Computed values

At the DFT (r2SCAN) level, an interstitial O2 molecule in amorphous InGaZnO4 (cooled at 3 K/ps) (at a site beside a void where it rests at charge 0 as a triplet O2 molecule, with O bonded to no metal, and O bonded to no metal) (remark: a learned potential made the glass; not checked against measurements, and a related check on crystals missed; one site in one model) shows an effective correlation energy U of -0.25 eV. According to optB88-vdW//r2SCAN+rVV10, the reaction N-H* + MoCl5 → N-MoCl4* + HCl on α-cristobalite SiO2(101) with a surface NH2 density of 4.9 nm⁻² (supercell area of 1.63 nm²) (remark: r2SCAN+rVV10 missed its lab check on barriers; the slab has a lower form; the surface is metastable, as it has a lower form) has a reaction barrier from the adsorbed state of 0.55 eV and a transition-state energy referenced to the reactants at infinite separation of -1.09 eV.